| crystal | space group | functional | compression modulus [GPa] |
|---|---|---|---|
| tetragonal Rh$_2$ZnMg | #123 | DFT-HSE06 | 151 |